{"formula": "Yb3Pd4", "sg": "R-3", "xc": "HSE12", "density of states within about 0.4 eV of the Fermi level [states/eV per atom]": 0.299}